DFT results

According to r2SCAN meta-GGA, intermetallic NbMoSn₂ [P2₁] has a formation energy of 0.08 eV per atom. At the HSE06 hybrid DFT level, Cs₃FeI₃Br₂F [Pc] shows a net magnetic moment μ of 0.00 μB/atom. At the r2SCAN+rVV10 level, Na₂AuAs (sodium gold arsenide) [Cmcm] shows a net magnetic moment μ of 0.00 μB/atom. At the r2SCAN+rVV10 level, AgSnTe2 [R-3m] shows a formation energy of -0.21 eV per atom. According to r2SCAN+rVV10, La₂TiWS₆ (lanthanum titanium tungsten sulfide) [P1̄] has a formation energy of -1.83 eV per atom. According to r2SCAN meta-GGA, Ga₂Ge₃N₄ [P1] has a calculated smallest direct band-gap energy E_g,dir of 1.19 eV. At the r2SCAN meta-GGA level, YCrMoN₄ (yttrium chromium molybdenum nitride) [Pc] shows a site magnetic moment (max.) of 2.29 Bohr magnetons, a saturation magnetic polarisation J_s of 0.00 T and an energy of the lowest non-ferromagnetic order relative to the ferromagnetic state of -23 meV per magnetic atom. According to r2SCAN meta-GGA, YGa₄N₅ (yttrium gallium nitride) [Cmc2₁] has a cell volume per atom of 12.5 A^3/atom. At the r2SCAN meta-GGA level, Y₂Ti₂Si₃ (yttrium titanium silicide) [Pnma] (NM calculation) shows a volumetric mass density of 4.45 g/cc, an atomization energy per atom of 5.31 eV per atom and a density of states at the Fermi energy of 0.854 per eV per atom. According to r2SCAN meta-GGA, Mn₃GaH (manganese gallium hydride) [P4mm] has a formation energy of -0.17 eV per atom. According to r2SCAN meta-GGA, Ba2NiAs2 [Ccce] has a site magnetic moment (max.) of 0.18 Bohr magnetons, a saturation magnetic polarisation J_s of 0.00 T, a magnitude of the spin polarization at the Fermi level of 0.00 % and an energy of the lowest non-ferromagnetic order relative to the ferromagnetic state of -6 meV per magnetic atom. According to PBEsol+DMFT at 600 K with a fixed double counting, intermetallic Ba₂Ni₃ [P3̄m1] (double counting: fixed, bands: pbesol, kelvin: 600) has a proportion of states on the magnetic ions at the poorer edge of the DMFT band gap, defined as 0 if the gap is absent or set by a broad band of 0.00 %. At the G0W0@r2SCAN level, columbite-type CdV₂O₆ shows a calculated E_g,dir − E_g (G0W0, no excitonic effects) of 0.03 eV. According to HSE06 hybrid DFT, Pb₃CdZn₂O₆(OH)₆ [P2₁/c] has a calculated electronic band gap E_g with SOC included of 1.72 eV. At the r2SCAN meta-GGA level, MgPo (112̄0) [P6₃mc] shows a surface energy per unit area of 0.27 J m⁻². At the r2SCAN meta-GGA level, V5Mn2Zn3 [Pmmm] shows a formation energy of -0.11 eV per atom. At the G0W0@r2SCAN level, ScNbO₄ (scandium niobium oxide) [I4₁md] shows a calculated E_g,dir − E_g (G0W0, no excitonic effects) of 0.17 eV. At the r2SCAN+DMFT at 600 K with a fixed double counting, paramagnetic level, intermetallic Co₃Ni₄Pd [R3̄m] (double counting: fixed, bands: r2scan, kelvin: 600) shows a DMFT-calculated electronic gap of the paramagnet of 0.0 eV, a largest long-time local moment (z component, paramagnetic DMFT) of 0.99 Bohr magnetons and a largest DMFT instantaneous on-site magnetic moment (z component) of 1.66 Bohr magnetons. According to r2SCAN+rVV10, PdSiSe₃ [Cmmm] has a volumetric mass density of 5.26 g/cc and an atomization energy per atom of 3.90 eV per atom. According to r2SCAN+rVV10, Au₅SbS₄ [P1̄] has a volumetric mass density of 8.78 g/cc and an atomization energy per atom of 3.48 eV per atom. According to r2SCAN meta-GGA, AgAlO₂ (silver aluminum oxide) [Pna2₁] has a volumetric mass density of 5.44 g/cc and an atomization energy per atom of 5.13 eV per atom. According to r2SCAN+rVV10, Nb₂Co₃As₆ (niobium cobalt arsenide) [C2/m] has a formation energy of -0.28 eV per atom. At the r2SCAN+DMFT at 600 K level, Ba₃Nb₁₆O₂₃ (barium niobium oxide) [Cmmm] shows a proportion of states on the magnetic ions at the poorer edge of the DMFT band gap, defined as 0 if the gap is absent or set by a broad band of 0.00 %. At the r2SCAN meta-GGA level, InNb₃O₆ (indium niobium oxide) [P4/mmm] shows a net magnetic moment μ of 0.00 μB/atom.